Calculated properties

[DFT (LDA)] tetragonal YMnSi [P4/nmm]: calculated bandgap energy = 0.00 eV
[DFT-PBEsol] tetragonal ZrHfO4 [P-4m2]: length of lattice vector a = 3.576 Å, unit-cell parameter c = 5.172 Å, density = 8.380 g/cc, mean nearest-neighbour distance = 2.067 Å